Calculated properties

Task: estimate the r2SCAN result for the ordered CdS0.8Se0.2 (100) surface (Imm2, orthorhombic) (8.3 Å film).
Answer: ionization energy 6.19 eV

Task: estimate the PBEsol result for a (100) film of Cu3Si (about 7 Å thick, with Zn for the outermost Cu).
Answer: density of states within about 0.2 eV of the Fermi level 0.256 states/eV per atom

Q: What does RPBE give for a (110)-oriented surface of cassiterite (SnO2) (13.5 Å film)?
A: The electron affinity is 6.42 eV.
In the lab, SnO2 (P42/mnm) shows an electron affinity of 4.8 eV.

Q: What does LDA give for a sheet of Mo2TeS3?
A: The ionization energy is 5.65 eV.